| formula | case | functional | remark | Cu 2p3/2 core-level binding energy relative to E<sub>F</sub> (calibrated against one experimental peak) [eV] | Cu 2p3/2 binding energy shift relative to the substrate peak [eV] |
|---|---|---|---|---|---|
| uncovered (111) face of copper | surface Cu atom (bonded to 9 Cu, and to Mo of the adsorbate; 0.1 Å below the adsorbate-free surface's top heavy atom; Cu-Cu 2.45 to 2.58 Å, Cu-adsorbate Mo 3.07 Å) beside the adsorbed product of the step MoO2Cl2 → MoOCl2* + O*, at a coverage of 1.14/nm² | RPBE ΔSCF on r2SCAN+rVV10 geometries | its lab check passed, but had no case like this; not fully relaxed in its magnetic state; the product may have lower forms | 932.69 | -0.12 |